DFT results

| compound | case | functional | remark | log₁₀ of the equilibrium fractional surface coverage of the undissociated molecule at 250 °C, reactions excluded |
|---|---|---|---|---|
| Mo(110)-(2×1)-O (0.5 ML, threefold hollow sites) | butanethiol adsorbed, 1.12 nm² surface unit cell, gas-phase pressure of 10 Pa | transition-state theory on rev-vdW-DF2//r2SCAN+rVV10 | not checked against measurements | -1.9 |
| amorphous Si3N4 with 4.3 NH2 and 4.3 NH per nm², carrying the product of Ru(dmbd)(CO)3 → Ru(dmbd)(CO)2* + CO | H2 adsorbed, 1.16 nm² surface unit cell, gas-phase pressure of 10 Pa | transition-state theory on ωB97M-V//r2SCAN+rVV10 | not checked against measurements; one patch of a glass that a learned potential made; the slab has a lower form | -7.8 |
| amorphous SiO2 with 4.1 OH per nm² | Hf(NO3)4 adsorbed on a full inhibitor layer of (dimethylamino)trimethylsilane (bound by SiMe3(NMe2) + H* → SiC3H9* + C2H7N; 2.8 per nm²), 1.45 nm² cell, gas at 10 Pa | transition-state theory on HSE06-D3(BJ)//r2SCAN+rVV10 | not checked against measurements; one patch of a glass that a learned potential made; the slab has a lower form; with estimated vibrations | -8.4 |
| a-HfO2 with a surface OH coverage of 6.7 per nm² | dimethylbis(methylcyclopentadienyl)hafnium adsorbed on a full inhibitor layer of bis(dimethylamino)dimethylsilane (bound by SiMe2(NMe2)2 + H* → SiC4H12N* + C2H7N; 1.7 per nm²), less one molecule per cell,, 1.19 nm² surface unit cell, gas-phase pressure of 10 Pa | transition-state theory on r2SCAN+rVV10 | not checked against measurements; one patch of a glass that a learned potential made; with estimated vibrations | -2.7 |
| bare W(110) | tetrakis(dimethylamido)hafnium adsorbed on a full inhibitor layer of hexafluoroacetylacetone (enol) (bound by Hhfac → C5HO2F6* + ½ H2; 2.0 per nm²), less one molecule per cell,, 1.48 nm² cell, gas at 10 Pa | transition-state theory on optB88-vdW//r2SCAN+rVV10 | not checked against measurements; with estimated vibrations | -4.7 |
| clean Cu(111) | tetrakis(dimethylamido)hafnium adsorbed on a full inhibitor layer of 3-hexyne (bound by hexyne → C6H9* + ½ H2; 2.7 per nm²), less one molecule per cell,, 1.48 nm² surface unit cell, gas-phase pressure of 10 Pa | transition-state theory on optB88-vdW//r2SCAN+rVV10 | not checked against measurements; with estimated vibrations | -5.7 |
| clean Ru(0001) | tetrakis(dimethylamido)titanium adsorbed on a full inhibitor layer of butanethiol (bound by BuSH → C4H9S* + ½ H2; 5.7 per nm²), 1.57 nm² surface unit cell, gas-phase pressure of 10 Pa | transition-state theory on rev-vdW-DF2//r2SCAN+rVV10 | not checked against measurements; with estimated vibrations | -10.7 |
| clean Pt(111) | dimethylbis(methylcyclopentadienyl)hafnium adsorbed, 1.07 nm² surface unit cell, gas-phase pressure of 10 Pa | transition-state theory on r2SCAN+rVV10 | a lower, reacted state exists; its electronic state is in doubt | 0.0 |
| amorphous Al2O3 with 7.2 OH per nm² | (benzene)(1,3-cyclohexadiene)ruthenium adsorbed, 1.11 nm² cell, gas at 10 Pa | transition-state theory on ωB97M-V//r2SCAN+rVV10 | not checked against measurements; includes a surface proton's move; one patch of a glass that a learned potential made; the slab has a lower form | -4.2 |
| bare TiSi2 (C54) (001) | tetrakis(dimethylamido)hafnium adsorbed on a full inhibitor layer of (dimethylamino)trimethylsilane (bound by SiMe3(NMe2) → SiC3H9* + C2H6N*; 1.3 per nm²), less one molecule per cell,, 1.57 nm² surface unit cell, gas-phase pressure of 10 Pa | transition-state theory on r2SCAN+rVV10 | not checked against measurements; the inhibitors move aside, over an unknown barrier; the slab has a lower form; with estimated vibrations | 0.0 |
| Cu2O(100) slab with 5.6 bridge-bonded OH per nm² (native Cu oxide model) | tricarbonyl(trimethylenemethane)ruthenium adsorbed on a full inhibitor layer of 3-hexyne (bound by hexyne + H* → C6H11*; 2.8 per nm²), 1.43 nm² surface unit cell, gas-phase pressure of 10 Pa | transition-state theory on optB88-vdW//r2SCAN+rVV10 | not checked against measurements; with estimated vibrations | -8.1 |